Simulation summary

crystal	symmetry	system	functional	remark	result
NiAs-type niobium monosulfide	-	-	vdW-DF2	-	density of states within about 0.2 eV of the Fermi energy 0.796 states/eV per atom; avg. Fermi velocity v$_F$ 4.860 10⁵ m/s; G$_{Hill}$ 78.69 GPa; Young's modulus E in the Hill approximation 198.6 GPa; elastic constant C$_{11}$ 198.4 GPa; elastic constant C$_{12}$ 92.86 GPa
VGa2	P6222	-	AM05	-	density of states within about 0.2 eV of the Fermi energy 0.883 states/eV per atom
AsLuSbY	R3m	on the lattice of LaYAsSb	HISS	-	density of states within about 0.2 eV of the Fermi energy 0.044 states/eV per atom
Ga$_3$Ni$_4$Ti	I4/mmm	-	r2SCAN meta-GGA	-	density of states within about 0.2 eV of the Fermi energy 0.347 states/eV per atom
WF$_4$ (tungsten tetrafluoride)	I4/mmm	-	TASK	-	density of states within about 0.2 eV of the Fermi energy 0.786 states/eV per atom
Fe$_4$RuTi$_5$	P4/mmm	+2.4% uniaxial strain along [110], other dimensions held	r2SCAN meta-GGA	-	density of states within about 0.2 eV of the Fermi energy 0.207 states/eV per atom; strain-induced change in total energy 7.247 meV per atom; uniaxial stress σ (positive in tension) 8.059 GPa
SrAg2Ga3	P6/mmm	-	DFT (PBEsol)	-	density of states within about 0.2 eV of the Fermi energy 0.280 states/eV per atom; G$_{Hill}$ 36.15 GPa; Young's modulus E in the Hill approximation 92.36 GPa; elastic constant C$_{11}$ 107.6 GPa; elastic constant C$_{12}$ 46.58 GPa; elastic constant C$_{13}$ 40.78 GPa
S$_4$SnTi	P2/m	-	SOGGA	-	density of states within about 0.2 eV of the Fermi energy 0.177 states/eV per atom
FeS$_3$U	Cmcm	+0.8% uniaxial strain along [001]	PBEsol+SOC	-	density of states within about 0.2 eV of the Fermi energy 1.368 states/eV per atom; max. atomic spin moment m$_s$ 1.506 μB; maximum absolute local orbital moment 1.791 μB
GeIr$_3$SiTi	P-6m2	-	SCAN	-	density of states within about 0.2 eV of the Fermi energy 0.796 states/eV per atom
6R-tantalum diselenide	-	+1% biaxial strain in the (0001) plane	r2SCAN+rVV10	-	density of states within about 0.2 eV of the Fermi energy 0.613 states/eV per atom; strain-induced change in total energy 2.738 meV per atom; average of the two in-plane principal stresses (tension taken as positive) 1.933 GPa
CrCu$_3$	Pm-3m	on the lattice of CrIr3	DFT (PBEsol)	-	density of states within about 0.2 eV of the Fermi energy 0.550 states/eV per atom; avg. Fermi velocity v$_F$ 4.517 10⁵ m/s; spin polarization near the Fermi level -3.05 %; max. atomic spin moment m$_s$ 3.474 μB
CoFeZr$_4$	I422	-	WC	-	density of states within about 0.2 eV of the Fermi energy 0.942 states/eV per atom
Pt3Co5Pd2	P3m1	-	TPSS	-	density of states within about 0.2 eV of the Fermi energy 1.041 states/eV per atom; spin polarization near the Fermi level -66.03 %; max. atomic spin moment m$_s$ 2.059 μB
AgCoCuSn	Pmmm	+3% shear strain between [010] and [100]	PBEsol+SOC	-	density of states within about 0.2 eV of the Fermi energy 0.643 states/eV per atom; avg. Fermi velocity v$_F$ 3.617 10⁵ m/s; strain-induced change in total energy 3.736 meV per atom; stress in shear 2.776 GPa
BPdPt	P2/m	+2.25% biaxial strain in the (001) plane	OFR2	-	density of states within about 0.2 eV of the Fermi energy 0.293 states/eV per atom
Cu$_2$Si$_2$Zn	C2/m	-1% biaxial strain in the (001) plane	HSE06 hybrid DFT	-	density of states within about 0.2 eV of the Fermi energy 0.225 states/eV per atom; average of the two in-plane principal stresses (tension taken as positive) -1.729 GPa
AgCuSn	I4/mmm	-	DFT (PBEsol)	-	density of states within about 0.2 eV of the Fermi energy 0.321 states/eV per atom
AgCuMn$_4$Pt$_2$	C222	+2% biaxial strain in the (001) plane	r2SCAN meta-GGA	-	density of states within about 0.2 eV of the Fermi energy 0.357 states/eV per atom; max. atomic spin moment m$_s$ 3.829 μB
AuLaPdSn$_2$	P4/nmm	+0.75% uniaxial strain along [110]	optB86b-vdW	-	density of states within about 0.2 eV of the Fermi energy 0.427 states/eV per atom
Co$_3$Ni$_7$	Amm2	+2% uniaxial strain along [100], other dimensions held	DFT (PBEsol)	-	density of states within about 0.2 eV of the Fermi energy 1.304 states/eV per atom; spin polarization near the Fermi level -76.11 %; max. atomic spin moment m$_s$ 1.713 μB; strain-induced change in total energy 3.802 meV per atom; uniaxial stress σ (positive in tension) 6.122 GPa
Al$_4$Nb	I4/m	-	r2SCAN meta-GGA	-	density of states within about 0.2 eV of the Fermi energy 0.496 states/eV per atom
Pd$_4$Sc$_3$Ti	I4/mmm	+1% biaxial strain in the (001) plane	DFT (PBEsol)	-	density of states within about 0.2 eV of the Fermi energy 0.953 states/eV per atom; strain-induced change in total energy 0.998 meV per atom; average of the two in-plane principal stresses (tension taken as positive) 1.265 GPa
Ag5Li3	P4/mmm	-	WC	-	density of states within about 0.2 eV of the Fermi energy 0.342 states/eV per atom
Ca2Pd6B	Fm-3m	-	rVV10	-	density of states within about 0.2 eV of the Fermi energy 0.200 states/eV per atom
Zr2Nb2B3	C2/m	on the lattice of Zr2Nb2C3	DFT (PBEsol)	-	density of states within about 0.2 eV of the Fermi energy 0.591 states/eV per atom
Cr$_3$Ge	Fm-3m	-	r2SCAN meta-GGA	doubtful	density of states within about 0.2 eV of the Fermi energy 0.650 states/eV per atom; avg. Fermi velocity v$_F$ 2.362 10⁵ m/s; spin polarization near the Fermi level -89.93 %; max. atomic spin moment m$_s$ 3.015 μB
GePdSe$_4$	P2/m	+1% biaxial strain in the (100) plane	r2SCAN+D3(BJ)	-	density of states within about 0.2 eV of the Fermi energy 0.148 states/eV per atom; strain-induced change in total energy 2.218 meV per atom; average of the two in-plane principal stresses (tension taken as positive) 1.462 GPa
OTi$_6$	P-31m	+2% uniaxial strain along [0001], other dimensions held	r2SCAN meta-GGA	-	density of states within about 0.2 eV of the Fermi energy 0.733 states/eV per atom; strain-induced change in total energy 5.418 meV per atom; uniaxial stress σ (positive in tension) 5.383 GPa
UPt2Sn	P63/mmc	+0.8% biaxial strain in the (0001) plane	HSE06 hybrid DFT	-	density of states within about 0.2 eV of the Fermi energy 0.563 states/eV per atom; spin polarization near the Fermi level 4.81 %; max. atomic spin moment m$_s$ 1.947 μB
Pb2Si2CGe3	Cmm2	-	SOGGA	-	density of states within about 0.2 eV of the Fermi energy 0.366 states/eV per atom
PtB2SiO6	R-3	-	r2SCAN meta-GGA	-	density of states within about 0.2 eV of the Fermi energy 0.981 states/eV per atom